Calculated properties

Within DFT-PBEsol, trigonal TaSi3C4 in P3m1 is found to have a density of states within about 0.2 eV of the Fermi level of 0.296 states/eV per atom, a shear modulus (Hill average) of 117.9 GPa, a Young's modulus (Hill average) of 299.1 GPa, an elastic constant C11 of 433.3 GPa, an elastic constant C12 of 115.3 GPa and an elastic constant C13 of 87.41 GPa.

tetragonal Cu2PdH2 in I4/mmm was studied in DFT-PBE, where its density of states within about 0.2 eV of the Fermi level equals 0.229 states/eV per atom.

A15 Nb3Sn in Pm-3n was studied in revPBE, where its density of states within about 0.2 eV of the Fermi level equals 1.472 states/eV per atom.

hexagonal NbCu in P63/mmc was studied in PW91 (remark: doubtful), where its density of states within about 0.2 eV of the Fermi level equals 0.673 states/eV per atom.

Al (aluminium) (at 6 GPa) was studied in rSCAN, where its density of states within about 0.2 eV of the Fermi level equals 0.337 states/eV per atom and its mean Fermi velocity equals 15.33 10⁵ m/s.

tetragonal Ag2BC2 in I4/mmm (on the lattice of Sc2BC2) was studied in DFT-r2SCAN, where its density of states within about 0.2 eV of the Fermi level equals 0.582 states/eV per atom, its Drude plasma energy (mean over directions) equals 5.251 eV, its Drude plasma energy (in the basal plane) equals 5.850 eV, its Drude plasma energy (along c) equals 3.778 eV, its resistivity times mean free path, ρλ (mean over directions) equals 8.756 10⁻¹⁶ Ω m² and its resistivity times mean free path, ρλ (in the basal plane) equals 7.705 10⁻¹⁶ Ω m².

Within DFT-PBEsol, C15 SrIr2 (-3% biaxial strain in the (001) plane) is found to have a density of states within about 0.2 eV of the Fermi level of 0.988 states/eV per atom, a Drude plasma energy (mean over directions) of 3.580 eV, a Drude plasma energy (in the basal plane) of 3.754 eV, a Drude plasma energy (along c) of 3.204 eV, a resistivity times mean free path, ρλ (mean over directions) of 15.33 10⁻¹⁶ Ω m² and a resistivity times mean free path, ρλ (in the basal plane) of 13.30 10⁻¹⁶ Ω m².

Within DFT-PBE, δ-titanium dihydride (-1% biaxial strain in the (001) plane) is found to have a density of states within about 0.2 eV of the Fermi level of 0.549 states/eV per atom, a mean Fermi velocity of 1.857 10⁵ m/s, a Drude plasma energy (mean over directions) of 2.846 eV, a Drude plasma energy (in the basal plane) of 2.842 eV, a Drude plasma energy (along c) of 2.855 eV and a resistivity times mean free path, ρλ (mean over directions) of 12.32 10⁻¹⁶ Ω m².

Within DFT-PBE, tetragonal Nb4CN3 in P4/mmm is found to have a density of states within about 0.2 eV of the Fermi level of 0.445 states/eV per atom.

Within RPBE, hexagonal titanium diboride (-3% biaxial strain in the (0001) plane) is found to have a density of states within about 0.2 eV of the Fermi level of 0.123 states/eV per atom, a Drude plasma energy (mean over directions) of 3.840 eV, a Drude plasma energy (in the basal plane) of 3.875 eV, a Drude plasma energy (along c) of 3.769 eV, a resistivity times mean free path, ρλ (mean over directions) of 22.10 10⁻¹⁶ Ω m² and a resistivity times mean free path, ρλ (in the basal plane) of 21.28 10⁻¹⁶ Ω m².

Within optB88-vdW, Hf2CB in R-3m (on the lattice of Hf2CN) is found to have a density of states within about 0.2 eV of the Fermi level of 0.392 states/eV per atom and a mean Fermi velocity of 6.133 10⁵ m/s.

Within DFT-r2SCAN, hexagonal Ti2Ga in P63/mmc is found to have a density of states within about 0.2 eV of the Fermi level of 1.068 states/eV per atom.

Within DFT (LDA), trigonal PtCuAl3 in P3m1 is found to have a density of states within about 0.2 eV of the Fermi level of 0.200 states/eV per atom.

Within DFT-r2SCAN, cubic HfRh3 in Pm-3m (-2.4% biaxial strain in the (001) plane) is found to have a density of states within about 0.2 eV of the Fermi level of 0.803 states/eV per atom, a mean Fermi velocity of 4.668 10⁵ m/s, a Drude plasma energy (mean over directions) of 6.228 eV, a Drude plasma energy (in the basal plane) of 6.317 eV, a Drude plasma energy (along c) of 6.044 eV and a resistivity times mean free path, ρλ (mean over directions) of 7.280 10⁻¹⁶ Ω m².

Cu (copper) (-2.4% biaxial strain in the (001) plane, other dimensions held) was studied in rVV10, where its density of states within about 0.2 eV of the Fermi level equals 0.297 states/eV per atom, its mean Fermi velocity equals 11.02 10⁵ m/s, its Drude plasma energy (mean over directions) equals 9.057 eV, its Drude plasma energy (in the basal plane) equals 9.045 eV, its Drude plasma energy (along c) equals 9.079 eV and its resistivity times mean free path, ρλ (mean over directions) equals 6.622 10⁻¹⁶ Ω m². Measurements on unstrained Cu (Fm-3m) find a plasma energy of 9 eV (approximate, Drude plasma energy), a plasma energy of 8.7 eV (Drude fit with constant interband permittivity) and a plasma energy of 9.04 eV (unscreened Drude value).

B2 cobalt monoaluminide (-1.5% biaxial strain in the (001) plane, other dimensions held) was studied in rVV10, where its density of states within about 0.2 eV of the Fermi level equals 0.416 states/eV per atom, its mean Fermi velocity equals 2.876 10⁵ m/s, its Drude plasma energy (mean over directions) equals 4.010 eV, its Drude plasma energy (in the basal plane) equals 3.953 eV, its Drude plasma energy (along c) equals 4.123 eV and its resistivity times mean free path, ρλ (mean over directions) equals 16.92 10⁻¹⁶ Ω m².

Within PW91, hcp zirconium (+1.2% uniaxial strain along [11-20]) is found to have a density of states within about 0.2 eV of the Fermi level of 1.032 states/eV per atom, an energy relative to the unstrained cell of 0.932 meV/atom and a uniaxial stress, positive in tension of 0.984 GPa.

Within DFT-r2SCAN, trigonal NiCuAl3 in P3m1 is found to have a density of states within about 0.2 eV of the Fermi level of 0.188 states/eV per atom, a shear modulus (Hill average) of 93.16 GPa, a Young's modulus (Hill average) of 226.4 GPa, an elastic constant C11 of 248.0 GPa, an elastic constant C12 of 79.52 GPa and an elastic constant C13 of 58.75 GPa.

AlB2-type yttrium diboride in P6/mmm (-3.6% biaxial strain in the (0001) plane, other dimensions held) was studied in DFT-r2SCAN, where its density of states within about 0.2 eV of the Fermi level equals 0.300 states/eV per atom, its mean Fermi velocity equals 6.568 10⁵ m/s, its Drude plasma energy (mean over directions) equals 5.569 eV, its Drude plasma energy (in the basal plane) equals 5.879 eV, its Drude plasma energy (along c) equals 4.892 eV and its resistivity times mean free path, ρλ (mean over directions) equals 10.82 10⁻¹⁶ Ω m².

Within DFT-PBEsol, trigonal Pd2CuIn in P3m1 is found to have a density of states within about 0.2 eV of the Fermi level of 0.475 states/eV per atom, a mean Fermi velocity of 5.502 10⁵ m/s, a shear modulus (Hill average) of 39.96 GPa, a Young's modulus (Hill average) of 109.4 GPa, an elastic constant C11 of 169.5 GPa and an elastic constant C12 of 116.5 GPa.

hcp cadmium metal was studied in WC, where its density of states within about 0.2 eV of the Fermi level equals 0.216 states/eV per atom, its mean Fermi velocity equals 13.52 10⁵ m/s, its Drude plasma energy (mean over directions) equals 7.953 eV, its Drude plasma energy (in the basal plane) equals 7.443 eV, its Drude plasma energy (along c) equals 8.885 eV and its resistivity times mean free path, ρλ (mean over directions) equals 12.24 10⁻¹⁶ Ω m².

tetragonal WMo2 in I4/mmm was studied in DFT-PBE, where its density of states within about 0.2 eV of the Fermi level equals 0.570 states/eV per atom and its mean Fermi velocity equals 7.022 10⁵ m/s.

Within DFT-PBEsol, tetragonal TaNb2 in I4/mmm is found to have a density of states within about 0.2 eV of the Fermi level of 1.350 states/eV per atom, a mean Fermi velocity of 4.935 10⁵ m/s, a shear modulus (Hill average) of 47.30 GPa, a Young's modulus (Hill average) of 131.1 GPa, an elastic constant C11 of 279.9 GPa and an elastic constant C12 of 144.4 GPa.

Within WC, cubic LiPt2 in Fd-3m is found to have a density of states within about 0.2 eV of the Fermi level of 0.367 states/eV per atom.

A15 Nb3Ga was studied in DFT-r2SCAN, where its density of states within about 0.2 eV of the Fermi level equals 1.420 states/eV per atom.

Within DFT-r2SCAN, fluorite-type PtGa2 is found to have a density of states within about 0.2 eV of the Fermi level of 0.352 states/eV per atom, a mean Fermi velocity of 11.40 10⁵ m/s, a Drude plasma energy (mean over directions) of 8.457 eV and a resistivity times mean free path, ρλ (mean over directions) of 8.156 10⁻¹⁶ Ω m².

hcp elemental silver in P63/mmc (+0.5% biaxial strain in the (0001) plane) was studied in DFT-PBEsol, where its density of states within about 0.2 eV of the Fermi level equals 0.290 states/eV per atom, its mean Fermi velocity equals 12.83 10⁵ m/s, its Drude plasma energy (mean over directions) equals 9.004 eV, its Drude plasma energy (in the basal plane) equals 8.976 eV, its Drude plasma energy (along c) equals 9.060 eV and its resistivity times mean free path, ρλ (mean over directions) equals 8.189 10⁻¹⁶ Ω m². Experiment gives unstrained Ag (Fm-3m) a plasma energy of 9.1 eV (Drude model parameter), a plasma energy of 9.2 eV (Drude fit with constant interband permittivity) and a plasma energy of 9.1 eV (300 K, infrared Drude fit).

Within WC, Ru (ruthenium metal) (at 3 GPa) is found to have a density of states within about 0.2 eV of the Fermi level of 0.756 states/eV per atom and a mean Fermi velocity of 7.091 10⁵ m/s.

B2 ZrRu in Pm-3m was studied in DFT-PBE, where its density of states within about 0.2 eV of the Fermi level equals 0.314 states/eV per atom and its mean Fermi velocity equals 6.586 10⁵ m/s.

CuAu-type NbIr was studied in DFT-PBEsol, where its density of states within about 0.2 eV of the Fermi level equals 0.798 states/eV per atom, its mean Fermi velocity equals 6.255 10⁵ m/s, its shear modulus (Hill average) equals 114.2 GPa, its Young's modulus (Hill average) equals 302.0 GPa, its elastic constant C11 equals 469.9 GPa and its elastic constant C12 equals 148.6 GPa. Measurements on it find a Young's modulus of 268 GPa (L1_0).

Within WC, tetragonal Zr2Si (dizirconium silicide) in I4/mcm is found to have a density of states within about 0.2 eV of the Fermi level of 0.505 states/eV per atom.

trigonal Nb2CN in P3m1 was studied in DFT-r2SCAN, where its density of states within about 0.2 eV of the Fermi level equals 0.656 states/eV per atom, its mean Fermi velocity equals 3.726 10⁵ m/s, its Drude plasma energy (mean over directions) equals 4.722 eV, its Drude plasma energy (in the basal plane) equals 3.908 eV, its Drude plasma energy (along c) equals 6.029 eV and its resistivity times mean free path, ρλ (mean over directions) equals 9.584 10⁻¹⁶ Ω m².